Simulation summary

MgCdS2 [R-3m], (11-20) surface, 3.8 Å film
functional: PET-MAD-S 1.6 (machine-learned potential)
E_surf: 0.62 J/m^2